## Si DB (back bonds: 2 Ge, 1 Si) near the HfO$_{2}$/SiO$_{2}$/Si$_{0.75}$Ge$_{0.25}$(001) interface (Si$_{0.75}$Ge$_{0.25}$ pseudomorphic to Si), 0.6 Å into the Si0.75Ge0.25 from interface 4, the lower (001) face of Si0.75Ge0.25 against SiO2, total charge 0, reaction: Si-H + H′2 → Si-H′ + HH′
r2SCAN + transition-state theory with a kT/h prefactor results
remark: one path at one site in one model; the same calculation in HSE06 missed its lab check
log10(k$_{f}$/s⁻¹) with zero-point energy correction at 125 °C: -20.1
log10(k$_{f}$/s⁻¹) with zero-point energy correction at 400 °C: -6.4
log10 k$_{r}$ (s⁻¹, ZPE-corrected, T = 125 °C): -20.1
log10 k$_{r}$ (s⁻¹, ZPE-corrected, T = 400 °C): -6.4

## substitutional Cl at a site 1.2 Å below the Rh(110) surface, Cl moves off-site on relaxation
rev-vdW-DF2 results
Cl height above the topmost atoms of the clean surface: 1.02 Å
off-site displacement of Cl: 2.22 Å
nearest-neighbor Cl–Rh distance: 2.52 Å
QTAIM charge of Cl: -0.43 e
largest shift in a host atom's position: 0.05 Å

## (Ca, Ta) co-doped layered hexagonal GaN with 33.3% Ca and 16.7% Ta on the cation sites, layers held flat, zero stress, one Ga$_{24}$Ca$_{16}$Ta$_{8}$N$_{48}$ special quasirandom structure (SQS)
PBEsol results
remark: not checked against measurements
lattice constant a: 3.678 Å
lattice constant c: 4.492 Å

## unsupported (101) nanosheet comprising 8 cationic layers of orthorhombic Pca21-HfO$_{2}$, bulk polarization along c, pristine surfaces
r2SCAN+rVV10 results
remark: not checked against measurements; includes the effect of the field from its faces' net charge; it may have no barrier to the lower form; only metastable
surface excess stress per side of the slab, parallel to the 5.01 Å cell axis (negative if compressive): -3.12 N/m
surface excess stress per side of the slab, at right angles to the 5.01 Å cell axis (negative if compressive): 2.71 N/m
per-face excess shear stress magnitude along the 5.01 Å cell vector: 0.11 N/m